DFT results

Calculations on hexagonal TaNiCu (P-6m2) with PET-OMat-S (machine-learned potential) (remark: without LO-TO splitting) yield a top optical phonon of 273 cm-1.

Calculations on cubic Ba<sub>2</sub>MgSeO<sub>6</sub> (Fm-3m) with SevenNet-l3i5 (machine-learned potential) (remark: without LO-TO splitting) yield a top optical phonon of 623 cm-1.

With PBEsol, we obtain for rhombohedral InAl<sub>3</sub>BAs<sub>5</sub> (R3m) (remark: without LO-TO splitting) a top optical phonon of 610 cm-1.

With PBEsol, we obtain for orthorhombic HfMoN<sub>2</sub> (Pnma) (remark: without LO-TO splitting) a top optical phonon of 693 cm-1.

With SevenNet-0 (machine-learned potential), we obtain for ScZr2N3 (P-3m1) (remark: without LO-TO splitting) a top optical phonon of 569 cm-1.

Calculations on orthorhombic CoGa<sub>2</sub> (Cmcm) with PET-OMat-S (machine-learned potential) (remark: without LO-TO splitting) yield a top optical phonon of 266 cm-1.

Calculations on monoclinic Ru<sub>2</sub>O<sub>5</sub> (C2/m) with MACE-MPA-0 (machine-learned potential) (remark: without LO-TO splitting) yield a top optical phonon of 675 cm-1.

With PBEsol, we obtain for Pb2Sn2S3Se (R-3m) (remark: without LO-TO splitting) a top optical phonon of 230 cm-1.

Calculations on orthorhombic Ag<sub>2</sub>Te<sub>3</sub> (Immm) with PET-OMAD-S (machine-learned potential) (remark: without LO-TO splitting) yield a top optical phonon of 152 cm-1.

With MACE-MPA-0 (machine-learned potential), we obtain for trigonal ZrNbAlC (P-3m1) (remark: without LO-TO splitting) a top optical phonon of 522 cm-1.

With PET-OMAD-S (machine-learned potential), we obtain for Sn2Si5C (Cm) (remark: without LO-TO splitting) a top optical phonon of 751 cm-1.

Calculations on orthorhombic CaPtGe (Imm2) with PET-OMAD-S (machine-learned potential) (remark: without LO-TO splitting) yield a top optical phonon of 230 cm-1.

With PBEsol, we obtain for monoclinic K<sub>2</sub>CdSbH (P2<sub>1</sub>/m) (remark: without LO-TO splitting) a top optical phonon of 1079 cm-1.

With PBEsol, we obtain for rhombohedral InGa<sub>4</sub>AsSb<sub>4</sub> (R3m) (remark: without LO-TO splitting) a top optical phonon of 242 cm-1.

Calculations on rhombohedral CsAcS<sub>2</sub> (R3m) with PBEsol (remark: without LO-TO splitting) yield a top optical phonon of 229 cm-1.

Calculations on Ti3MoNi2 (P4/mmm) with EAM (force field) (remark: doubtful: it relaxed to a cell whose proportions differ from the given one's by over 8%; without LO-TO splitting) yield a top optical phonon of 264 cm-1.

Calculations on orthorhombic Ag<sub>2</sub>GeSbS<sub>4</sub> (Pmn2<sub>1</sub>) with PBEsol (remark: without LO-TO splitting) yield a top optical phonon of 287 cm-1.

Calculations on rhombohedral InGa<sub>4</sub>P<sub>4</sub>As (R3m) with PBEsol (remark: without LO-TO splitting) yield a top optical phonon of 375 cm-1.

Calculations on tetragonal TaWAu (P4/nmm) with PBEsol (remark: without LO-TO splitting) yield a top optical phonon of 187 cm-1.

Calculations on hexagonal CaYPt<sub>4</sub>Sn<sub>2</sub> (P-6m2) with PBEsol (remark: without LO-TO splitting) yield a top optical phonon of 227 cm-1.

With PET-OMat-S (machine-learned potential), we obtain for monoclinic MnTiVS<sub>4</sub> (Cm) (remark: without LO-TO splitting) a top optical phonon of 410 cm-1.

With PBEsol, we obtain for orthorhombic ordered Hf<sub>1.5</sub>Zr<sub>0.5</sub>Co (Pmc2<sub>1</sub>) (remark: without LO-TO splitting) a top optical phonon of 226 cm-1.

Calculations on cubic Mg<sub>2</sub>NiCu (Fm-3m) with PBEsol (remark: without LO-TO splitting) yield a top optical phonon of 305 cm-1.

With PBEsol, we obtain for tetragonal Co<sub>2</sub>Cu<sub>5</sub> (I4/mmm) (remark: without LO-TO splitting) a top optical phonon of 282 cm-1.